Calculated properties

Calculations on the gas-phase dissociative electron attachment e⁻ + CHFBr → CFBr⁻ + H with PBE0-D3(BJ)//ωB97X-D3(BJ) (remark: not checked against measurements) yield an Eth (thermochemical, 0 K) of 1.98 eV.

Calculations on adsorption structure of O3 on bare, non-hydroxylated β-Mo2N(001) (coverage 0.69 per nm², reacted: split into 3 × O (on Mo), 2 O-O bonds opened) with r2SCAN+rVV10 (remark: this method missed its lab check; the surface is metastable, as it has a lower form; other products may be lower) yield a reactive adsorption energy from the gas (negative if exothermic) of -11.73 eV.

With dielectric-dependent range-separated hybrid r2SCAN, we obtain for Mo_ad on free-standing ML phosphorene an equilibrium charge state at midgap of 0.00 e, a highest stable charge state of 1 e and a stable charge state, min. of -1 e.

With RPBE on r2SCAN geometries, we obtain for Ir at an Ta site in a-TaN (averaged over the different sites) (remark: not checked against measurements; a learned potential made the glass) a substitution energy relative to bulk Ir and bulk Ta of 2.48 eV.

With PBE0-D3(BJ)/SMD//B3LYP-D4 with no outer waters, we obtain for the displacement of one H2O from [Cu(H2O)6]²⁺(aq) by SO4²⁻(aq) to form [Cu(SO4)(H2O)5](aq) (ligand, in any protonation state: sulfate) (remark: the same calculation in ωB97M-V/SMD missed its lab check; the method's mean absolute error on like measurements is 8.8 log units) a log10 K_assoc at T = 25 °C of 12.9.

With HSE06, we obtain for an O–O defect pair (O_{N}–O_{i}) in beta-Si3N4 (#176) (charge 0, spin 1/2, on the N site with 3 Si at a mean 1.73 Å, about Cs symmetry, nucleus: O with 1 Si at 1.64 Å, part of the defect and with the most spin) a smallest-magnitude principal value of the ¹⁷O hyperfine tensor of 56.6 MHz, an intermediate-magnitude principal value of the ¹⁷O hyperfine tensor of 58.6 MHz, a largest-magnitude principal value of the ¹⁷O hyperfine tensor of -259 MHz and a core correction A1c to the ¹⁷O Fermi-contact hyperfine coupling of 90.0 MHz.

With PBEsol, we obtain for Sn at the Σ3 (110) twist grain boundary in bcc Mo (1.19 solute atoms per nm²) (remark: the same calculation in r2SCAN missed its lab check) a strongest-binding-site segregation energy, relative to the most stable site in bulk Mo (negative if bound) of -0.12 eV.

Calculations on the etch step *ZnBr + HBr(g) → *ZnBr-Br + H (on 1 O) (HBr splitting its H-Br bond; once the site has reacted with 1 HBr) on amorphous-phase InGaZnO4 with a clean, unfunctionalized surface (at a site with one Zn that starts bonded to O at 1.95, O at 2.03, O at 2.04 and Br at 2.41 Å, 1.16 nm² cell) with r2SCAN+rVV10 (remark: one patch of a glass that a learned potential made) yield an E_HOMO (slab, before reaction, vs. vacuum) of -7.12 eV, a LUMO level of the slab before the etch step (E_vac = 0) of -5.40 eV and a change Δp in the outward component of the cell's electric dipole moment from the starting surface to the activated complex of -0.23 e Å.

Calculations on randomly placed Ni vacancies in NiSi2 (#225) (concentration 17% on the nickel sublattice, 5.8 per 100 sites overall) with r2SCAN on PBEsol geometries yield a Fermi-level DOS per atom of 0.28 states/(eV atom).

With ωB97M-V//ωB97X-D3(BJ), we obtain for the dissociation of RuFCl3⁻ into RuFCl2 and Cl⁻ in the gas phase (remark: not checked against measurements) a 0 K dissociation energy of 3.09 eV.

Calculations on the aqueous conversion of Si(NH2)(NHSiH3)3 and H3PO4 into NH3 and Si(NHSiH3)3(OP(O)(OH)2) (pure water as a continuum only, non-dissociated solutes at 1 mol/L) with DLPNO-CCSD(T)/CBS//B3LYP-D4 plus ωB97M-V/SMD solvation (remark: checked against only a few measurements) yield a ΔrG(25 °C) of -38.8 kJ/mol.

Calculations on the surface reaction CH3CH(CH3)O(ads) → CH3C(CH3)O(ads) + H(ads) on C49-TiSi2(021) with Si termination (lattice parameters a < c < b) with rev-vdW-DF2 (remark: not checked against measurements; the surface itself rearranges) yield a reaction energy relative to isolated adsorbed species, without coadsorbate interactions of 0.51 eV.